{"formula": "NH2/NH-terminated β-Si3N4(10-10) (4.5 NH2 nm⁻², 4.5 NH nm⁻²)", "case": "band of the rock of CH3 bonded to N (mixed with the antisymmetric N-C stretch of CH3 bonded to N; the 3rd highest in wavenumber of 3 such; 6 modes per cell) at the reacting site after the step N-H* + Hf(NMe2)4 → N-Hf(NMe2)3* + HNMe2, slab model with a cell area of 1.3 nm²", "xc": "r2SCAN+rVV10", "remark": "such values missed their lab check in r2SCAN+rVV10; the product may have lower forms", "ω_harm (intensity-weighted mean) [cm⁻¹]": 1078, "ω_harm (D in place of H) [cm⁻¹]": 830}
{"formula": "aminated monoclinic HfO2(001) with 3.8 bridging NH2 and 3.8 bridging OH per nm²", "case": "band of the rock of NH2 bonded to two Hf (3 modes per cell) at the reacting site before the step N-H* + HfCl4 → N-HfCl3* + HCl, slab model with a cell area of 1.1 nm²", "xc": "DFT-PBEsol", "remark": "such values missed their lab check in r2SCAN+rVV10", "ω_harm (intensity-weighted mean) [cm⁻¹]": 559}
{"formula": "α-cristobalite SiO2(101) at a coverage of 4.9 NH2 nm⁻²", "case": "band of the N-C stretch of CH3 bonded to N (mixed with the N-C stretch of CH2 bonded to C and N; C-C stretch of CH3 bonded to C; the higher in wavenumber of 2 such; one mode per cell) at the reacting site after the step N-H* + Hf(NEtMe)4 → N-Hf(NEtMe)3* + HNEtMe, slab model with a cell area of 1.6 nm²", "xc": "r2SCAN+rVV10", "remark": "such values missed their lab check in r2SCAN+rVV10; one of several forms of this termination; the product may have lower forms", "ω_harm [cm⁻¹]": 1130}
{"formula": "α-Al2O3(0001) (hydroxylated, bridging OH: 15.3 nm⁻²)", "case": "band of the Al-O stretch of OH bonded to two Al (3 modes per cell) at the reacting site after the step O-SiMe3* + Al2Me6 → O-Al2Me5* + SiMe4 (earlier: SiMe3(NMe2) binds at O-H and loses NMe2 as HNMe2), slab model with a cell area of 1.4 nm²", "xc": "rev-vdW-DF2", "remark": "such values missed their lab check in r2SCAN+rVV10; the product may have lower forms; less sure, as it couples to atoms that were held", "ω_harm (intensity-weighted mean) [cm⁻¹]": 657}